- (110) Bi$_{3}$Br$_{2}$NaO$_{4}$ surface [Amm2], 5.9 Å film: HSE theoretical band-gap energy 3.20 eV
- Ag$_{2}$As$_{6}$Si$_{3}$Sn [P1]: SG4 (remark: doubtful: it includes the strain energy of another functional's geometry) AgSn$_{2}$As$_{3}$–AgSi$_{2}$As$_{3}$ mixing energy (Cc endmembers as reference) 8.748 meV/atom
- Ta2RuNiSi2 [R3m], neutral Si-on-Ni antisite, 24-atom cell, from the pure elements: r²SCAN defect formation energy 4.02 eV
- Li$_{4}$Nb$_{5}$O$_{32}$Ta$_{7}$ [P1]: r²SCAN (remark: doubtful) effective mass of electrons 4.04 mₑ